Crystal & System & Functional & sum of Hf atomic spin populations [electrons] & sum of N atomic spin populations [electrons] & sum of O atomic spin populations [electrons] & sum of Ta atomic spin populations [electrons] \\
\hline
baddeleyite-type hafnium oxide & nitrogen-for-oxygen substitution complexed with a tantalum-for-hafnium substitution, S = 1/2 center of charge -1 and roughly C1 symmetry, on the O site coordinated by 4 Hf at 2.20 Å on average & HSE06 & 0.09 & 0.03 & 0.23 & 0.66 \\